Simulation summary

FrKH4 (space group #1) by r2SCAN shifted to the HSE06 gap → refractive index in the long-wavelength limit 1.65, ion-clamped dielectric constant 2.73, n at 589 nm 1.71, Δn (long-wavelength limit) 0.055, birefringence at 589 nm 0.063, Abbe number 15
spinel CdAl2S4 by r²SCAN → elastic constant C11 113 GPa, elastic constant C12 76.4 GPa, elastic constant C44 57.6 GPa
Dy3SbO3 (space group #12) by r2SCAN shifted to the HSE06 gap → refractive index in the long-wavelength limit 2.84, ion-clamped dielectric constant 8.05, n at 589 nm 3.11, Δn (long-wavelength limit) 0.592, birefringence at 589 nm 0.589, lowest photon energy with direct absorption coefficient α_dir ≥ 1 μm⁻¹ 1.60 eV
BaIn4Ge2 (space group #136) by r²SCAN → number of electrons in occupied 4s states per Ge atom 1.5, centroid of the occupied Ge 4s PDOS (EF = 0) -8.01 eV, number of electrons in occupied 4p states per Ge atom 2.9, centroid of the occupied Ge 4p PDOS (EF = 0) -2.83 eV
La2NiAuN (space group #123) by r²SCAN → calculated bandgap energy 0.00 eV
C4H2Cl2N2 (space group P21/c) by r2SCAN+rVV10 → ratio of bulk to shear moduli (K/G) 2.43, compressional wave velocity 3.25 km/s, transverse sound velocity 1.67 km/s, average sound velocity 1.87 km/s, characteristic Debye temperature Θ 234 K, minimal lattice thermal conductivity (k_min) 0.65 W/mK
YScMg4Zn2 (space group #115) by r²SCAN → imaginary dielectric function ε2 (interband only) at 3 eV 17, imaginary dielectric function ε2 (interband only) at 5 eV 5.1
KAsSe2 (space group #9) by HSE06 → calculated bandgap energy 2.29 eV